Relaxed structures from a DFT study of the etch step *La + *OH + HF(g) → *La-F + H2O(g) (HF turning OH into H2O; once the site has reacted with 1 HF) on bare hexagonal La2O3(0001)

They can include metastable forms, forms that only their symmetry keeps from distorting, and reference structures, such as a clean host or a free molecule. Many lattices were held, and may come from another functional. Learned potentials proposed many of the starting structures, and made any amorphous part.

A slab (2 F, 2 H, 36 La and 54 O atoms), relaxed in r2SCAN+rVV10 with the first 45 atoms held:
94
Lattice="11.7859 0 0 -5.893 10.2069 0 0 0 27.5" pbc="T T F"
O 1.963 1.134 6
O 5.891 1.134 6
O 9.82 1.134 6
O -0.001 4.536 6
O 3.927 4.536 6
O 7.856 4.536 6
O -1.966 7.938 6
O 1.963 7.938 6
O 5.891 7.938 6
La -0.001 2.267 6.603
La 3.928 2.267 6.603
La 7.856 2.267 6.603
La -1.965 5.67 6.603
La 1.963 5.67 6.603
La 5.892 5.67 6.603
La -3.93 9.072 6.603
La -0.001 9.072 6.603
La 3.928 9.072 6.603
O 3.926 0 8.106
O 7.855 0 8.106
O 11.784 0 8.106
O 1.962 3.402 8.106
O 5.891 3.402 8.106
O 9.819 3.402 8.106
O -0.002 6.805 8.106
O 3.926 6.805 8.106
O 7.855 6.805 8.106
La 1.96 1.131 9.585
La 5.888 1.131 9.585
La 9.817 1.131 9.585
La -0.005 4.533 9.585
La 3.924 4.533 9.585
La 7.853 4.533 9.585
La -1.969 7.936 9.585
La 1.96 7.936 9.585
La 5.888 7.936 9.585
O -0.004 2.265 10.241
O 3.924 2.265 10.241
O 7.853 2.265 10.241
O -1.968 5.668 10.241
O 1.96 5.668 10.241
O 5.889 5.668 10.241
O -3.933 9.07 10.241
O -0.004 9.07 10.241
O 3.924 9.07 10.241
O 1.976 1.101 11.993
O 9.79 1.141 12.03
O 7.87 4.509 12.027
O -2.012 7.945 11.98
O 5.942 7.955 11.981
O 5.892 1.135 12.057
O 3.882 4.533 12.108
O 0.026 4.554 12.061
O 1.952 7.928 12.104
La 3.901 2.245 12.704
La 0.013 2.251 12.689
La 7.84 2.281 12.655
La -1.96 5.684 12.687
La 5.894 5.678 12.708
La -0.068 9.043 12.669
La -3.927 9.083 12.69
La 3.983 9.053 12.653
La 1.948 5.682 12.754
O -0.276 6.921 14.094
O 4.214 6.996 14.107
O 11.72 0.073 14.205
O 1.841 3.112 14.23
O 5.917 3.44 14.186
O 7.853 6.685 14.208
O -1.976 10.192 14.152
O 2.017 10.2 14.24
O -1.798 3.352 14.274
O 1.967 5.795 15.408
La 5.93 1.12 15.634
La 9.737 1.073 15.585
La 1.975 8.079 15.568
La 0.039 4.514 15.701
La 7.842 4.553 15.713
La -1.942 7.883 15.692
La 5.853 7.891 15.707
La 2.049 1.085 15.763
La 3.901 4.454 15.755
O 4.03 2.205 16.195
O -3.931 9.022 16.196
O 7.869 2.267 16.256
O 0.013 9.067 16.282
O -1.906 5.618 16.352
O 5.849 5.619 16.376
O 3.905 9.083 16.355
F -0.125 2.163 16.538
F 1.91 3.878 17.253
H 2.026 2.516 18.153
O 2.06 1.545 18.354
H 1.247 1.357 18.832

A slab (2 F, 2 H, 36 La and 54 O atoms), relaxed in r2SCAN+rVV10 with the first 45 atoms held:
94
Lattice="11.7859 0 0 -5.893 10.2069 0 0 0 27.5" pbc="T T F"
O 1.963 1.134 6
O 5.891 1.134 6
O 9.82 1.134 6
O -0.001 4.536 6
O 3.927 4.536 6
O 7.856 4.536 6
O -1.966 7.938 6
O 1.963 7.938 6
O 5.891 7.938 6
La -0.001 2.267 6.603
La 3.928 2.267 6.603
La 7.856 2.267 6.603
La -1.965 5.67 6.603
La 1.963 5.67 6.603
La 5.892 5.67 6.603
La -3.93 9.072 6.603
La -0.001 9.072 6.603
La 3.928 9.072 6.603
O 3.926 0 8.106
O 7.855 0 8.106
O 11.784 0 8.106
O 1.962 3.402 8.106
O 5.891 3.402 8.106
O 9.819 3.402 8.106
O -0.002 6.805 8.106
O 3.926 6.805 8.106
O 7.855 6.805 8.106
La 1.96 1.131 9.585
La 5.888 1.131 9.585
La 9.817 1.131 9.585
La -0.005 4.533 9.585
La 3.924 4.533 9.585
La 7.853 4.533 9.585
La -1.969 7.936 9.585
La 1.96 7.936 9.585
La 5.888 7.936 9.585
O -0.004 2.265 10.241
O 3.924 2.265 10.241
O 7.853 2.265 10.241
O -1.968 5.668 10.241
O 1.96 5.668 10.241
O 5.889 5.668 10.241
O -3.933 9.07 10.241
O -0.004 9.07 10.241
O 3.924 9.07 10.241
O 9.816 1.104 12.02
O -0.057 4.557 11.997
O 7.906 4.578 11.998
O -1.973 7.872 12.006
O 1.974 7.963 12.037
O 5.839 7.953 12.034
O 5.888 1.123 12.109
O 1.997 1.156 12.081
O 3.929 4.492 12.074
La -0.003 2.288 12.699
La 3.941 2.262 12.743
La 7.875 2.32 12.657
La -1.956 5.659 12.714
La 1.94 5.652 12.7
La 5.9 5.66 12.708
La -0.046 9.027 12.662
La -3.935 9.062 12.707
La 3.925 9.077 12.652
O 6.217 3.557 14.103
O -1.987 9.854 14.122
O 7.864 0.041 14.243
O 0.041 0.145 14.244
O 9.873 3.235 14.21
O 1.67 3.589 14.243
O 0.165 6.791 14.221
O 7.642 6.926 14.185
O 3.774 6.663 14.28
O 4.042 2.202 15.295
La 6.019 1.065 15.567
La 9.731 1.09 15.606
La 1.968 8.003 15.611
La 1.988 1.182 15.743
La 7.756 4.503 15.713
La -1.996 8.025 15.716
La 3.848 4.504 15.788
La -0.061 4.581 15.779
La 5.925 7.911 15.75
O -2.059 5.711 15.937
O 3.943 9.075 16.199
O 0.015 9.099 16.307
O 7.842 2.231 16.352
O 5.831 5.641 16.38
O -3.943 9.133 16.396
F -0.135 2.178 16.485
O 2.033 5.898 16.697
O 2.465 3.047 17.23
H 1.612 5.579 17.524
H 1.799 3.374 17.854
F 0.211 4.649 18.008

A slab (2 F, 36 La and 53 O atoms), relaxed in r2SCAN+rVV10 with the first 45 atoms held:
91
Lattice="11.7859 0 0 -5.893 10.2069 0 0 0 27.5" pbc="T T F"
O 1.963 1.134 6
O 5.892 1.134 6
O 9.82 1.134 6
O -0.001 4.536 6
O 3.927 4.536 6
O 7.856 4.536 6
O -1.966 7.938 6
O 1.963 7.938 6
O 5.892 7.938 6
La -0.001 2.267 6.603
La 3.928 2.267 6.603
La 7.856 2.267 6.603
La -1.965 5.67 6.603
La 1.963 5.67 6.603
La 5.892 5.67 6.603
La -3.93 9.072 6.603
La -0.001 9.072 6.603
La 3.928 9.072 6.603
O 3.926 0 8.106
O 7.855 0 8.106
O 11.784 0 8.106
O 1.962 3.402 8.106
O 5.891 3.402 8.106
O 9.82 3.402 8.106
O -0.002 6.805 8.106
O 3.926 6.805 8.106
O 7.855 6.805 8.106
La 1.96 1.131 9.585
La 5.888 1.131 9.585
La 9.817 1.131 9.585
La -0.005 4.533 9.585
La 3.924 4.533 9.585
La 7.853 4.533 9.585
La -1.969 7.936 9.585
La 1.96 7.936 9.585
La 5.888 7.936 9.585
O -0.004 2.265 10.241
O 3.924 2.265 10.241
O 7.853 2.265 10.241
O -1.968 5.668 10.241
O 1.96 5.668 10.241
O 5.889 5.668 10.241
O -3.933 9.07 10.241
O -0.004 9.07 10.241
O 3.924 9.07 10.241
O 1.961 1.093 12.033
O 0.023 4.559 11.973
O 3.884 4.573 11.98
O 1.971 7.894 11.986
O 5.907 1.13 12.097
O 9.781 1.155 12.068
O 7.865 4.492 12.085
O -1.978 7.95 12.051
O 5.902 7.958 12.056
La 0.004 2.296 12.686
La 3.912 2.324 12.653
La 5.88 5.649 12.712
La -1.939 5.653 12.694
La 1.94 5.659 12.694
La 0.048 9.032 12.668
La -3.934 9.053 12.656
La 3.898 9.075 12.693
La 7.842 2.257 12.755
O 5.579 3.537 14.098
O 1.993 9.918 14.104
O 3.923 0.057 14.224
O 1.943 3.304 14.183
O -1.648 3.532 14.196
O 7.853 6.731 14.203
O -0.021 6.79 14.155
O 3.988 6.838 14.236
O -0.081 0.192 14.28
O 7.769 2.23 15.444
La 2.073 1.089 15.572
La 5.785 1.083 15.562
La -1.959 7.98 15.622
La 9.835 1.16 15.715
La 3.954 4.523 15.711
La 5.864 7.902 15.715
La 1.98 7.955 15.699
La -0.098 4.582 15.809
La 7.965 4.58 15.783
O 1.934 5.655 16.24
O -3.952 9.072 16.203
O 3.938 2.242 16.343
O -1.941 5.845 16.32
O 0.004 9.093 16.283
O 5.938 5.655 16.373
O 3.931 9.127 16.363
F 0.209 2.203 16.539
F 9.677 3.216 17.051

A slab (2 F, 36 La and 53 O atoms), relaxed in r2SCAN+rVV10 with the first 45 atoms held:
91
Lattice="11.7859 0 0 -5.893 10.2069 0 0 0 27.5" pbc="T T F"
O 1.963 1.134 6
O 5.891 1.134 6
O 9.82 1.134 6
O -0.001 4.536 6
O 3.927 4.536 6
O 7.856 4.536 6
O -1.966 7.938 6
O 1.963 7.938 6
O 5.891 7.938 6
La -0.001 2.267 6.603
La 3.928 2.267 6.603
La 7.856 2.267 6.603
La -1.965 5.67 6.603
La 1.963 5.67 6.603
La 5.892 5.67 6.603
La -3.93 9.072 6.603
La -0.001 9.072 6.603
La 3.928 9.072 6.603
O 3.926 0 8.106
O 7.855 0 8.106
O 11.784 0 8.106
O 1.962 3.402 8.106
O 5.891 3.402 8.106
O 9.819 3.402 8.106
O -0.002 6.805 8.106
O 3.926 6.805 8.106
O 7.855 6.805 8.106
La 1.96 1.131 9.585
La 5.888 1.131 9.585
La 9.817 1.131 9.585
La -0.005 4.533 9.585
La 3.924 4.533 9.585
La 7.853 4.533 9.585
La -1.969 7.936 9.585
La 1.96 7.936 9.585
La 5.888 7.936 9.585
O -0.004 2.265 10.241
O 3.924 2.265 10.241
O 7.853 2.265 10.241
O -1.968 5.668 10.241
O 1.96 5.668 10.241
O 5.889 5.668 10.241
O -3.933 9.07 10.241
O -0.004 9.07 10.241
O 3.924 9.07 10.241
O 9.782 1.14 11.974
O 5.917 1.163 11.988
O 7.839 4.479 11.98
O 0.028 4.553 12.036
O 1.956 1.088 12.065
O 3.899 4.533 12.059
O 1.954 7.923 12.053
O -1.977 7.952 12.092
O 5.919 7.968 12.087
La 3.929 2.237 12.694
La -0.035 2.256 12.686
La 7.87 2.251 12.694
La -2.015 5.629 12.654
La 1.977 5.678 12.655
La 5.91 5.67 12.712
La -0.001 9.133 12.668
La 3.923 9.103 12.696
La -3.918 9.064 12.756
O 4.149 0.161 14.099
O 7.888 6.47 14.097
O 11.508 0.21 14.197
O -1.882 3.432 14.187
O 5.834 3.438 14.24
O -0.055 6.773 14.224
O 3.981 6.832 14.205
O 1.976 10.204 14.16
O 1.83 3.231 14.282
O -3.863 9.016 15.459
La -0.026 4.652 15.57
La -1.879 7.87 15.566
La 1.913 7.919 15.623
La 1.922 1.131 15.721
La 5.865 1.138 15.698
La 3.964 4.528 15.712
La 7.846 4.56 15.709
La 9.82 1.024 15.813
La 5.79 8.007 15.786
O 1.965 5.649 16.207
O 7.876 2.248 16.254
O -1.956 5.69 16.341
O 3.754 9.003 16.318
O -0.03 9.065 16.285
O 3.873 2.242 16.359
O 5.874 5.716 16.374
F -0.058 2.486 16.544
F -5.681 10.178 17.053

A slab (2 F, 36 La and 53 O atoms), relaxed in r2SCAN+rVV10 with the first 45 atoms held:
91
Lattice="11.7859 0 0 -5.893 10.2069 0 0 0 27.5" pbc="T T F"
O 1.963 1.134 6
O 5.891 1.134 6
O 9.82 1.134 6
O -0.001 4.536 6
O 3.927 4.536 6
O 7.856 4.536 6
O -1.966 7.938 6
O 1.963 7.938 6
O 5.891 7.938 6
La -0.001 2.267 6.603
La 3.928 2.267 6.603
La 7.856 2.267 6.603
La -1.965 5.67 6.603
La 1.963 5.67 6.603
La 5.892 5.67 6.603
La -3.93 9.072 6.603
La -0.001 9.072 6.603
La 3.928 9.072 6.603
O 3.926 0 8.106
O 7.855 0 8.106
O 11.784 0 8.106
O 1.962 3.402 8.106
O 5.891 3.402 8.106
O 9.819 3.402 8.106
O -0.002 6.805 8.106
O 3.926 6.805 8.106
O 7.855 6.805 8.106
La 1.96 1.131 9.585
La 5.888 1.131 9.585
La 9.817 1.131 9.585
La -0.005 4.533 9.585
La 3.924 4.533 9.585
La 7.853 4.533 9.585
La -1.969 7.936 9.585
La 1.96 7.936 9.585
La 5.888 7.936 9.585
O -0.004 2.265 10.241
O 3.924 2.265 10.241
O 7.853 2.265 10.241
O -1.968 5.668 10.241
O 1.96 5.668 10.241
O 5.889 5.668 10.241
O -3.933 9.07 10.241
O -0.004 9.07 10.241
O 3.924 9.07 10.241
O 1.969 1.094 11.975
O 9.784 1.149 12.034
O -2.011 7.946 11.987
O 5.944 7.95 11.98
O 5.906 1.133 12.052
O 3.881 4.544 12.085
O 7.865 4.51 12.058
O 0.035 4.551 12.066
O 1.949 7.92 12.093
La 0.019 2.243 12.686
La 3.897 2.247 12.694
La 7.839 2.275 12.655
La -1.95 5.686 12.693
La 5.875 5.684 12.712
La -0.061 9.042 12.667
La 3.981 9.05 12.652
La -3.93 9.091 12.695
La 1.957 5.682 12.755
O -0.263 6.915 14.101
O 4.196 6.999 14.098
O 3.927 0.014 14.156
O 11.706 0.056 14.184
O 1.912 3.054 14.196
O 5.821 3.438 14.203
O 7.853 6.727 14.236
O 2.013 10.17 14.222
O -1.759 3.37 14.278
O 1.971 5.755 15.451
La 5.921 1.098 15.619
La 9.723 1.052 15.568
La 1.971 8.047 15.564
La 0.013 4.503 15.716
La 7.837 4.573 15.713
La -1.962 7.91 15.697
La 5.864 7.918 15.709
La 2.048 1.191 15.814
La 3.912 4.413 15.783
O 7.862 2.281 16.194
O -3.93 9.099 16.241
O 4.065 2.151 16.321
O 0.013 9.05 16.285
O 3.897 9.07 16.344
O -1.923 5.635 16.359
O 5.854 5.634 16.372
F -0.169 2.11 16.539
F 1.872 3.603 17.05
